With LDA, we obtain for a sheet of ZrSSe (remark: doubtful) an ionization energy of 5.8 eV. Calculations on a 2D sheet of MoSe2 with RPBE yield an ionization energy of 5.2 eV. With r2SCAN, we obtain for a sheet of SnPtS2Se2 (remark: doubtful) an ionization energy of 5.7 eV. Calculations on a sheet of In2SbI with RPBE (remark: doubtful) yield an ionization energy of 3.7 eV.